Calculations on In2Sc2YN5 in Immm (-2% isotropic strain within the (100) plane) with PBE yield a calculated band gap of 1.2 eV. With PBE0@PBE, we obtain for a sheet of Bi4TeSe5 a calculated band gap of 1.9 eV. With r²SCAN, we obtain for AgAl in Cmmm (at 10 GPa) a calculated band gap of 0.0 eV. With PBE, we obtain for an isolated sheet of zinc oxide a calculated band gap of 0.7 eV. With WC, we obtain for rock-salt niobium carbide (under an applied pressure of 1.5 GPa) a calculated band gap of 0.0 eV. Measurements on NbC (NaCl type, Fm-3m) at ambient pressure find a band gap of 0 eV (a metal, no gap). Calculations on Ni2GeSi in Pmn21 (+2.4% uniaxial strain along [001]) with PBEsol yield a calculated band gap of 0.0 eV. Calculations on LuYO3 in P3m1 (uniaxially strained by +0.8% along [0001]) with AM05 yield a calculated band gap of 4.4 eV. Calculations on C15 Mn2Zr (FM ordering) with LDA yield a calculated band gap of 0.0 eV. With LDA, we obtain for In2Pd in C2/m (lattice parameters set to AgIn2 values) a calculated band gap of 0.0 eV. With PBE, we obtain for an isolated sheet of Sc2SeTe2 a calculated band gap of 0.4 eV. With HSE06, we obtain for GaIn5As6 in Cm (+2.4% isotropic strain within the (001) plane) (remark: doubtful: the gap is so narrow that the bands may be crossed or inverted) a calculated band gap of 0.1 eV. Calculations on MgPb2F6 in P-3m1 with HSE06@PBE yield a calculated band gap of 5.8 eV. Calculations on SbNbSe4 in Cmmm with PBEsol yield a calculated band gap of 0.0 eV. Calculations on LuBaNa3Se4 in P-43m (uniaxially strained by +1.5% along [001]) with PBEsol yield a calculated band gap of 2.2 eV. Calculations on ZnInCdNi in P4mm (lattice parameters set to PtCdInZn values) with PBEsol yield a calculated band gap of 0.0 eV. Calculations on In2LaN3 in P-3m1 (lattice parameters set to LaSc2N3 values) with PBEsol yield a calculated band gap of 0.5 eV.